DFT results

- Cu2SrSe2 (P-3m1, trigonal): HSE electron effective mass m* 0.15 m_e